Within HSE06 on r2SCAN geometries, an O atom (bonded to 1 In and 2 Ga; 2.60 Å from the defect) at an O vacancy holding one H (charge -1; as H on metal; the missing O was bonded to 1 In and 2 Ga; nearest metals Ga at 1.7 Å, In at 1.8 Å, Ga at 2.2 Å, Ga at 3.2 Å and Ga at 3.3 Å) in amorphous oxide of In and Ga in the atomic ratio 1:5 (remark: such values missed their lab check; a learned potential made the glass; metals trap two of the electrons, and in HSE06 such forms are almost never as stable as charge +1) is found to have an electric quadrupole coupling constant C_Q of the O-17 nucleus of 6.31 MHz. An ordered monolayer of the amine C8H19N (R-NH2 → RNH2*, R = octyl) on bare Pt(111) (4.28 molecules per nm², 2 per cell) was studied in BEEF-vdW on rev-vdW-DF2 geometries (remark: this kind of calculation missed its lab check; such changes were mostly too negative), where its work function change upon coating equals -3.30 eV.